monoclinic hafnia (P2$_{1}$/c, no. 14), N$_{\mathrm{i}}$–N$_{\mathrm{i}}$ center, charge state 0 by r²SCAN (remark: such values missed their lab check, which had only other elements; the frozen core may make Hf's shifts 10 to 20% too large) → defect-induced change in the 4f binding energy of one hafnium atom 2.4 Å from the center of the defect (initial-state model, relative to the perfect crystal) 0.40 eV, defect-induced change in the 4f binding energy of one hafnium atom 2.5 Å from the center of the defect (initial-state model, relative to the perfect crystal) 0.29 eV, defect-induced change in the 4f binding energy of one hafnium atom 2.6 Å from the center of the defect (initial-state model, relative to the perfect crystal) 0.30 eV, defect-induced change in the 4f binding energy of one hafnium atom 3.2 Å from the center of the defect (initial-state model, relative to the perfect crystal) 0.10 eV, defect-induced change in the 4f binding energy of one hafnium atom 3.3 Å from the center of the defect (initial-state model, relative to the perfect crystal) 0.14 eV